First-principles data

Formula  Space group  System  Method  Remark  Result
electron-induced dipolar dissociation of gaseous InF(NH2) into F⁻ and In(NH2)⁺  -  -  ωB97M-V//ωB97X-D3(BJ)  not checked against measurements  0 K thermochemical threshold energy 7.69 eV
freestanding (111)-oriented film of cubic HfO2 (P-43m, 5 cation layers thick)  -  at +1.5% biaxial strain, bare, held to its symmetry  r2SCAN+rVV10  not checked against measurements; keeps its phase only while its symmetry is held  avg. O bond length (O CN = 3, negative polar face) 2.23 Å; ⟨q_Bader⟩ of O bound to 3 cations at the P− face -1.35 e; avg. O bond length (O CN = 4, negative polar face) 2.19 Å; ⟨q_Bader⟩ of O bound to 4 cations at the P− face -1.34 e
α-quartz silica  -  Va_Si–C_Si pair, charge 0, atom: O with 2 O at 1.42 to 1.49 Å, part of the defect  r2SCAN ΔSCF  such values missed their lab check  O 1s binding energy shift with respect to the pristine bulk 2.66 eV; initial-state term of ΔE_B(O 1s) (defective minus perfect crystal) 3.52 eV; final-state term of the O 1s CLS (referenced to the defect-free bulk) -0.86 eV
adsorbate-free Rh(111)  -  Hf atom (in C6H18HfN3; bonded to 3 N, and to 3 Rh of the surface) of the adsorbed product of the step Hf(NMe2)4 → Hf(NMe2)3* + NMe2*, 1.01 nm⁻² coverage  RPBE ΔSCF on r2SCAN+rVV10 geometries  not checked against measurements; the product may have lower forms; less sure for a transition metal in a compound  core-level Hf 4f7/2 binding-energy shift (relative to Hf bonded to 4 N in gaseous Hf(NMe2)4, after adding the adsorbate-free surface's work function) -0.16 eV
WF⁺ → W⁺ + F in the gas phase  -  -  ωB97M-V//ωB97X-D3(BJ)  not checked against measurements; includes a large, rough spin-orbit shift  dissociation energy (T = 0 K) 5.06 eV
decomposition of surface-bound CH3CHCH to surface-bound CH3CCH and hydrogen adatom on Ru(0001)  -  -  harmonic transition-state theory on r2SCAN+rVV10//rev-vdW-DF2  the same calculation in rev-vdW-DF2 missed its lab check on barriers  log10 k_f(200 °C) in s⁻¹ 9.5; log10 k_f(300 °C) in s⁻¹ 10.1; log10 k_f(400 °C) in s⁻¹ 10.6; lg(k_rev/s⁻¹) at 300 °C, site-normalised, unit coverages 4.0
clean silicon (001) 2×1 surface with one arsenic atom just beneath the site  -  reaction GeH4(g) → GeH3* + H* (dissociative adsorption) at the two atoms of one dimer (bare Si and bare Si), 2.36 nm² slab cell  HSE06-D3(BJ)//r2SCAN+rVV10  not checked against measurements; its electronic state is in doubt  energy of adsorption before reaction, with negative values for bound states -0.53 eV; reaction energy with the separated reactants as the zero of energy, to the product -2.23 eV
4H-silicon carbide  P63mc, no. 186  F_i defect, in the lowest-lying minimum on its diffusion path  r2SCAN meta-GGA  a rival form or path lies close; not checked against measurements  lowest principal value of the defect elastic dipole, q = -1, Fermi energy at the valence-band maximum (expansion positive) 11.2 eV; intermediate principal value of the elastic dipole tensor (positive = expansive) for charge state -1, Fermi level at the VBM 11.2 eV; largest principal value of the elastic dipole tensor in charge state -1 with the Fermi level at the VBM (positive for lattice expansion) 16.0 eV